Simulation summary

Calculations on MnCoF6 (space group R-3, No. 148) with r²SCAN (remark: not the ground state) yield a volume of 11.8 Å³/atom.
Calculations on wurtzite ZnO (space group P63mc) (+2.25% shear strain between [11-20] and [1-100]) with PET-MAD-S 1.6 (machine-learned potential) yield an energy relative to the unstrained cell of 0.747 meV/atom and a shear stress of 0.889 GPa.
Calculations on CaWO4 (space group I41/a) with r²SCAN yield a bulk modulus of 85 GPa. In experiments on CaWO4 (I41/a), the bulk modulus is 78 GPa.
With MACE-MPA-0 (machine-learned potential), we obtain for Ni4AuSn5 (space group P4/mmm, No. 123) a formation energy of 0.01 eV/atom.
Calculations on CB4Cl6O (space group R3m) (at 1 GPa) with GW (G₀W₀@HSE06) yield a calculated band gap of 7.18 eV.
With r²SCAN, we obtain for Ti2WAl2 (space group C2/m) a volume of 15.9 Å³/atom.
Calculations on Fe2Ni9Sn (space group P4/mmm, No. 123) with GGA-PBEsol yield a lowest optical phonon at the zone centre (negative if imaginary) of 102.3 cm⁻¹.
Calculations on Bi2Se3 (space group C2/m, No. 12) (3 GPa) with r²SCAN+D3(BJ) yield a calculated band gap of 0.35 eV. Experiment gives Bi2Se3 (tetradymite, R-3m) at ambient pressure a band gap of 0.27 eV (298 K).